First-principles data

When interstitial P in zinc-blende ZnS [F-43m] is calculated with hybrid DFT (HSE06), the shortest P–S bond length, q = +3 is 2.13 Å, the shortest P–S bond length, q = +1 is 2.15 Å, the shortest P–S bond length, q = 0 is 2.04 Å and the shortest P–S bond length, q = -1 is 2.08 Å.